{"compound": "gas-phase reaction Ti(NHMe)4 → TiH(NHMe)3 + HN=CH2", "method": "ωB97M-V", "remark": "not checked against measurements; the saddle lies below the separated products", "activation enthalpy at 298 K (one step) [kJ/mol]": 182.6, "Gibbs energy of activation at 298 K and 1 bar (one step) [kJ/mol]": 191, "Gibbs energy of activation at 500 K and 1 bar (one step) [kJ/mol]": 194, "Gibbs energy of activation at 700 K and 1 bar (one step) [kJ/mol]": 198, "activation entropy at 298 K and 1 bar (one step) [J/(mol K)]": -26}
{"compound": "sapphire (Al2O3)", "system": "C_O-C_O pair, net charge +2 e", "method": "r2SCAN meta-GGA", "remark": "such values missed their lab check, which had only other elements", "initial-state Al 2p binding-energy shift from the perfect crystal (one atom 3.5 Å from the defect's centre) [eV]": 0.85}
{"compound": "non-crystalline InGaZnO4 formed by cooling at 270 kelvin per picosecond", "system": "O atom (bonded to 2 In and 1 Zn; 2.73 Å from the defect) at interstitial H (charge -1; as H on metal; nearest metals In at 1.8 Å, In at 2.8 Å, Zn at 3.1 Å, Ga at 3.1 Å and Zn at 3.3 Å)", "method": "r2SCAN meta-GGA", "remark": "not checked against measurements; a learned potential made the glass; usually not the lowest form at this charge; without the cell's charged background, about 0.2 eV higher per unit of positive charge; with the core hole its sign may differ", "initial-state O 1s binding-energy shift (relative to its element's mean in the defect-free film) [eV]": -0.92, "initial-state O 1s binding-energy shift (relative to the same atom without the defect) [eV]": -0.04}
{"compound": "wurtzite Al0.67Sc0.33N with Be on 8.33% of the cation sites and O on 8.33% of the anion sites", "system": "stress-free, one quasi-random Al28Sc16Be4N44O4 cell", "method": "r2SCAN+rVV10", "volume per cation site [Å³]": 22.70, "c/a ratio": 1.520, "mean internal parameter u": 0.3986}
{"compound": "amorphous In-Ga-Zn oxide (In:Ga:Zn = 5:1:3)", "system": "O atom (bonded to 1 Ga and 3 Zn; 3.19 Å from the defect) at an O vacancy holding one H (charge -1; as H on metal; the missing O was bonded to 1 Ga and 2 Zn; nearest metals Zn at 2.0 Å, Zn at 2.0 Å, Ga at 2.1 Å, In at 2.6 Å and Ga at 3.3 Å)", "method": "r2SCAN meta-GGA", "remark": "such values missed their lab check; a learned potential made the glass; metals trap two of the electrons, and in HSE06 such forms are almost never as stable as charge +1", "quadrupole coupling C_Q of ¹⁷O [MHz]": -1.49, "field-gradient asymmetry η": 0.41}
{"compound": "adsorbate-free Ru(0001)", "system": "surface Ru atom (bonded to 9 Ru, and to N of the adsorbate; 0.1 Å above the adsorbate-free surface's top heavy atom) beside reacted SiH2(NMe2)2 (split into C4H13N2Si (on Ru) and H (on Ru)), surface coverage 0.99 nm⁻²", "method": "RPBE ΔSCF on r2SCAN+rVV10 geometries", "remark": "its lab check passed, but had no case like this; other products may be lower", "core-level Ru 3d5/2 binding energy (from the Fermi level, calibrated to one measured line) [eV]": 279.85, "core-level Ru 3d5/2 binding-energy shift (relative to the substrate's own line) [eV]": -0.15}
{"compound": "amorphous oxide with a metal composition of In:Ga:Zn = 2:1:1", "system": "metal atom (of those within 4 Å) whose 1s level changes most at an O vacancy (charge +2)", "method": "LAK on r2SCAN geometries", "remark": "such values missed their lab check; a learned potential made the glass; some sites aren't minima in HSE06; most sites include a lasting rearrangement of the glass", "size of the quadrupole coupling C_Q of ⁶⁷Zn (mean over 9 sites where that is Zn) [MHz]": 32.2, "size of the quadrupole coupling C_Q of ⁶⁷Zn (lowest of 9 sites where that is Zn) [MHz]": 17.9, "size of the quadrupole coupling C_Q of ⁶⁷Zn (highest of 9 sites where that is Zn) [MHz]": 61.5, "scatter (1σ) of the size of the quadrupole coupling C_Q of ⁶⁷Zn (over 9 sites where that is Zn) [MHz]": 15.6}
{"compound": "otherwise clean Si(001)-(2×1) with one subsurface Sn atom directly below the reaction site", "system": "reaction H* + H* → H2(g) (recombinative desorption) at the two atoms of one dimer (Si-H and Si-H), periodic surface cell, 2.36 nm²", "method": "HSE06-D3(BJ)//r2SCAN+rVV10", "remark": "not checked against measurements", "reaction energy (to the separated products) [eV]": 2.01, "reaction energy (to the adsorbed products, before desorption) [eV]": 1.92, "desorption energy of the gaseous product [eV]": 0.09}